| formula | system | theory | remark | Arrhenius activation energy at 250 °C, relative to the adsorbed state [eV] | log10 of the rate constant from the adsorbed state in s⁻¹ at 250 °C | log kb (base 10, backward reaction, s⁻¹) at 250 °C | Ea,des of the gaseous product at 250 °C (Arrhenius) [eV] | log10[k_des(product) (s⁻¹)] at 250 °C | log10 of the reactive sticking probability at 250 °C |
|---|---|---|---|---|---|---|---|---|---|
| amorphous SiO2 with 4.1 OH per nm² | reaction O-H* + Ru(acac)3 → O-Ru(acac)2* + Hacac (Ru(acac)3 = tris(acetylacetonato)ruthenium) at a full inhibitor layer of bis(dimethylamino)dimethylsilane (bound by SiMe2(NMe2)2 + H* → SiC4H12N* + C2H7N; 2.1 per nm²), less one molecule per cell,, 1.45 nm² cell, gas at 10 Pa | transition-state theory on HSE06-D3(BJ)//r2SCAN+rVV10 | not checked against measurements; one patch of a glass that a learned potential made; the reference layer relaxed to a lower form; the slab has a lower form; with estimated vibrations | 1.31 | -2.0 | 7.1 | 1.02 | 7.8 | -9.6 |